Simulation summary

r²SCAN run on Ti-Fe-Zn compound Ti3Fe2Zn [P4/mmm], under 2.5 GPa pressure finished: density of states N(E) averaged over approximately E_F ± 0.2 eV = 0.343 states/eV per atom
HSE run on La-Ag-Al compound LaAgAl6 [P4/mmm] finished: density of states N(E) averaged over approximately E_F ± 0.2 eV = 0.204 states/eV per atom
GGA-PBEsol run on Ga3AsBi2 [I-4m2], in the unit cell of Ga3AsSb2 finished: density of states N(E) averaged over approximately E_F ± 0.2 eV = 0.062 states/eV per atom
GGA-PBEsol run on Y2AsTe [R-3m], in the unit cell of Sc2AsTe finished: density of states N(E) averaged over approximately E_F ± 0.2 eV = 0.314 states/eV per atom, average electron speed at the Fermi level = 7.311 10⁵ m/s
GGA-PBEsol run on Nb-Rh-Cu compound NbRhCu [I4mm] finished: density of states N(E) averaged over approximately E_F ± 0.2 eV = 0.953 states/eV per atom, average electron speed at the Fermi level = 2.172 10⁵ m/s, ħω_p (directional average) = 3.559 eV, unscreened plasma energy in the basal plane = 3.718 eV, free-carrier plasma energy in the c direction = 3.219 eV, orientationally averaged ρλ figure of merit = 12.46 10⁻¹⁶ Ω m²
r²SCAN run on Mo2Ru2CN [Pm] finished: density of states N(E) averaged over approximately E_F ± 0.2 eV = 0.513 states/eV per atom, ħω_p (directional average) = 3.147 eV, orientationally averaged ρλ figure of merit = 18.86 10⁻¹⁶ Ω m²
r²SCAN run on HfWO4 (hafnium tungsten oxide) [Cmmm] finished: density of states N(E) averaged over approximately E_F ± 0.2 eV = 0.734 states/eV per atom
r2SCAN+rVV10+SOC run on Nb-Ru-Mo compound NbRuMo4 [Cmmm] finished: density of states N(E) averaged over approximately E_F ± 0.2 eV = 0.814 states/eV per atom
GGA-PBEsol run on La-Sc-Pt-Zn compound LaScPt2Zn [I-4m2], biaxial ε_∥ = -1.5%, (001) plane finished: density of states N(E) averaged over approximately E_F ± 0.2 eV = 0.683 states/eV per atom, E(ε) − E(0) = 3.791 meV atom⁻¹, direction-averaged in-plane stress σ_ip (positive for tension) = -2.043 GPa
r2SCAN+SOC run on Cu-Sn compound Cu2Sn [P-3m1], in the unit cell of Cu2Al finished: density of states N(E) averaged over approximately E_F ± 0.2 eV = 0.279 states/eV per atom
r²SCAN run on Mg-Zr-Hg compound Mg2Zr2Hg [I4/mmm] finished: density of states N(E) averaged over approximately E_F ± 0.2 eV = 0.851 states/eV per atom
r²SCAN run on γ''-NbNi3 [I4/mmm], -1% uniaxial strain along [001] finished: density of states N(E) averaged over approximately E_F ± 0.2 eV = 0.399 states/eV per atom, average electron speed at the Fermi level = 4.207 10⁵ m/s, E(ε) − E(0) = 0.823 meV atom⁻¹, uniaxial stress σ (positive in tension) = -2.128 GPa
DFT-LDA run on Mg-Ga-Sn compound Mg2GaSn [I4/mmm], in the unit cell of Mg2AlSn finished: density of states N(E) averaged over approximately E_F ± 0.2 eV = 0.400 states/eV per atom, average electron speed at the Fermi level = 12.86 10⁵ m/s
GGA-PBEsol run on HfNbV2C4 (hafnium niobium vanadium carbide) [Cmmm] finished: density of states N(E) averaged over approximately E_F ± 0.2 eV = 0.509 states/eV per atom, G_H = 206.1 GPa, Hill-averaged Young's modulus = 500.6 GPa, ν_H = 0.214, speed of sound (longitudinal, polycrystalline) = 8.164 km/s, polycrystalline transverse sound velocity = 4.923 km/s
vdW-DF-cx run on ZrTe2 (zirconium telluride) [R-3m] finished: density of states N(E) averaged over approximately E_F ± 0.2 eV = 0.309 states/eV per atom
PBEsol+SOC run on Ba2CuN2 (barium copper nitride) [I4/mmm], in the unit cell of Ca2CuN2 finished: density of states N(E) averaged over approximately E_F ± 0.2 eV = 0.331 states/eV per atom